Calculated properties

Task: estimate the r2SCAN result for Ca4SiP4 (P4_2/nmc) (at a temperature of 300 K).
Answer: median phonon MFP for thermal transport 43 nm, median group velocity vg of the heat carriers 3.6 km/s and median τ of heat-carrying phonons 9.9 ps

Q: What does r2SCAN give for La4O4SeS2 (Amm2) (at a temperature of 300 K)?
A: The median phonon MFP for thermal transport is 35 nm, the median group velocity vg of the heat carriers is 2.5 km/s and the median τ of heat-carrying phonons is 14 ps.

Q: What does r2SCAN+rVV10 give for In3AsTe3 (Cm) (at a temperature of 600 K)?
A: The median phonon MFP for thermal transport is 11 nm, the median group velocity vg of the heat carriers is 1.3 km/s and the median τ of heat-carrying phonons is 8.9 ps.

Task: estimate the r2SCAN result for B20 PtAl (P213) (at 300 K).
Answer: median phonon MFP for thermal transport 33 nm, median group velocity vg of the heat carriers 2.1 km/s and median τ of heat-carrying phonons 20 ps